Simulation summary

When Sc5GaTe4 in No. 87 is calculated with r²SCAN, the volume is 24.8 Å³ per atom.